Computed values

HSE06 hybrid DFT run on (11-20) Ca3SeC3 surface [No. 187], 4.0-Å-thick slab finished: electron affinity χ = 1.86 eV
DFT-LDA run on HfTiN2 [I41/amd], (001) surface, 4.4 Å film finished: surface formation energy = 1.95 J/m2
r2SCAN meta-GGA run on V-Fe-Ni-Sn compound V2FeNiSn2 [No. 122] finished: Debye temperature (elastic) = 366.2 K
GGA-PBEsol run on ScCo2BSi [I4mm], (100) surface, 7.2 Å film finished: DOS within ~0.2 eV of E_F = 0.649 states/eV per atom
r2SCAN meta-GGA run on Lu-Ni-In compound Lu2Ni2In [No. 127], Hg at the In position, sublattice concentration 1/6 finished: unit cell dimension a = 7.242 Å, lattice parameter c = 3.530 Å, mean dopant-site bond length (CN = 14) = 3.167 Å, relative variation of the volume per atom = -0.228 %
GGA-PBEsol run on Zr-Sn compound Zr2Sn [No. 62] (remark: without LO-TO splitting) finished: maximum zone-center phonon frequency (no LO-TO splitting) = 211 cm-1
GGA-PBEsol run on Ba4Ag4ZnCoO4Se4 [No. 65] finished: net magnetic moment μ = 0.15 μB/atom
r2SCAN meta-GGA run on H2MnOCl2 [Pnma], P substituting for O, 12.5% P finished: calculated largest spacing between adjacent energy levels near the Fermi level = 1.632 eV, calculated HOMO-LUMO gap = 1.632 eV